First-principles data

We ran PBEsol on the (100) facet of lutetium nickel borocarbide (LuNi₂B₂C) (space group I4/mmm, #139) (thickness t = 3.4 Å) and found that its density of states within about 0.2 eV of the Fermi energy is 0.566 states/eV per atom. We ran PBE on marcasite-type cobalt ditelluride and found that its density of states within about 0.2 eV of the Fermi energy is 0.755 states/eV per atom, its degree of spin polarisation around EF is -7.63 % and its highest spin moment of any atom is 0.522 Bohr magnetons. When the (110) surface of rock-salt LaSe (space group Fm-3m) (8.5 Å film) is calculated with PBE, the density of states within about 0.2 eV of the Fermi energy is 0.574 states/eV per atom. We ran rev-vdW-DF2 on a two-dimensional crystal of 1T-tantalum disulfide (layer number N = 1) and found that its density of states within about 0.2 eV of the Fermi energy is 0.523 states/eV per atom. We ran BLYP on the (010) facet of Ca2 Pt1 Zn1 (space group Amm2, #38) (thickness t = 4.2 Å) and found that its density of states within about 0.2 eV of the Fermi energy is 0.391 states/eV per atom. When the (010) surface of VW2Si6 (space group C2/m) (4.5 Å film) is calculated with PBE, the density of states within about 0.2 eV of the Fermi energy is 0.663 states/eV per atom. When the (001) surface of Au (space group Fm-3m) (4.1 Å film) is calculated with PBEsol, the density of states within about 0.2 eV of the Fermi energy is 0.372 states/eV per atom. We ran RPBE on the (010) surface of Ni2GaBi (space group Pmc21) (18.0 Å film) and found that its density of states within about 0.2 eV of the Fermi energy is 0.430 states/eV per atom. When the (112̄0) facet of C1 Nb1 Ta1 (space group P3m1, #156) (thickness t = 6.2 Å) is calculated with r2SCAN, the density of states within about 0.2 eV of the Fermi energy is 0.824 states/eV per atom. When a two-dimensional crystal of Nb1 Pd1 S6 Ta1 (space group Cm, #8) (2 monolayers) is calculated with r2SCAN+rVV10, the density of states within about 0.2 eV of the Fermi energy is 0.144 states/eV per atom. We ran LDA on C2 Nb1 Ta1 (space group P4/mmm, #123) and found that its density of states within about 0.2 eV of the Fermi energy is 0.346 states/eV per atom and its Fermi-surface average of vF is 8.459 10⁵ m/s. We ran PBEsol on the (010) surface of rammelsbergite (NiAs2) (space group Pnnm) (14.4 Å film) and found that its density of states within about 0.2 eV of the Fermi energy is 0.443 states/eV per atom. We ran AM05 on the (11-20) surface of NbMoN2 (space group P-6m2) (5.9 Å film) and found that its density of states within about 0.2 eV of the Fermi energy is 0.502 states/eV per atom. When Br2 Ga1 Ni1 S2 (space group Pmm2, #25) is calculated with r2SCAN (remark: doubtful), the density of states within about 0.2 eV of the Fermi energy is 0.372 states/eV per atom and the highest spin moment of any atom is 0.271 Bohr magnetons. When the (010) facet of C3 Nb1 Ta1 Ti1 (space group Imm2, #44) (thickness t = 6.6 Å) is calculated with r2SCAN, the density of states within about 0.2 eV of the Fermi energy is 0.220 states/eV per atom. We ran PBE+D3 on Ag1 Cu1 Zn2 (space group P4/mmm, #123) and found that its density of states within about 0.2 eV of the Fermi energy is 0.254 states/eV per atom and its Fermi-surface average of vF is 12.04 10⁵ m/s. We ran PBE on the (110) facet of L10 iron palladium (space group P4/mmm, #123) (thickness t = 7.7 Å) and found that its density of states within about 0.2 eV of the Fermi energy is 0.978 states/eV per atom, its degree of spin polarisation around EF is -70.00 % and its highest spin moment of any atom is 3.139 Bohr magnetons. When Ir1 Pt1 (space group Pmmn, #59) is calculated with PBEsol, the density of states within about 0.2 eV of the Fermi energy is 1.104 states/eV per atom and the Fermi-surface average of vF is 3.990 10⁵ m/s. When a (100) thin film of Ni3 Pt2 (approximately 8 Å thick, {211} in cubic notation, with manganese replacing the outermost platinum) is calculated with PBEsol, the density of states within about 0.2 eV of the Fermi energy is 1.199 states/eV per atom, the degree of spin polarisation around EF is -62.36 % and the highest spin moment of any atom is 3.763 Bohr magnetons. When the (110) facet of Ge1 Si1 Ti1 (space group F222, #22) (thickness t = 6.4 Å) is calculated with PBE, the density of states within about 0.2 eV of the Fermi energy is 0.481 states/eV per atom. We ran LDA on the (100) facet of Ge1 Si1 W1 (space group I4mm, #107) (thickness t = 6.5 Å) and found that its density of states within about 0.2 eV of the Fermi energy is 0.739 states/eV per atom. When the (100) facet of Al2 Co1 Cu1 (space group Pmn2₁, #31) (thickness t = 8.3 Å) is calculated with PBE, the density of states within about 0.2 eV of the Fermi energy is 0.392 states/eV per atom. We ran r2SCAN+rVV10 on a two-dimensional crystal of α-silver(II) fluoride (space group Pbca, #61) (layer number N = 1) and found that its density of states within about 0.2 eV of the Fermi energy is 0.822 states/eV per atom. When the (100) facet of O4 Ti1 V1 (space group I4̄m2, #119) (thickness t = 5.7 Å) is calculated with PBE, the density of states within about 0.2 eV of the Fermi energy is 0.255 states/eV per atom, the degree of spin polarisation around EF is 75.06 % and the highest spin moment of any atom is 0.849 Bohr magnetons.